DFT results

| compound | case | method | remark | result |
|---|---|---|---|---|
| vacant O site near the boundary between Al2O3 and Al0.25Ga0.75N(0001) | a-Al2O3/Al0.25Ga0.75N(000-1) N-face, interface 2, 1.1 Å into the a-Al2O3 | DFT-r2SCAN | one site in one model; a nearby site is lower; a lower state of another sort isn't counted; the defect moves or rebonds away from this site; a lower structure may be missing; the same calculation in HSE06 missed its lab check | energy of the +2/0 transition level relative to the valence-band edge of Al0.25Ga0.75N 1.08 eV |
| interstitial H near the interface of Si3N4 on the polar faces of Al0.25Ga0.75N | 1.4 Å into the amorphous Si3N4 from interface 1, the metal face, (0001), of Al0.25Ga0.75N against Si3N4, bonded to 1 N at charge +1, bonded to 1 Si at charge -1 | HISS | one site in one model; the defect moves or rebonds away from this site; the same calculation in HSE06 missed its lab check | energy of the +1/-1 transition level relative to the valence-band edge of Al0.25Ga0.75N 3.57 eV |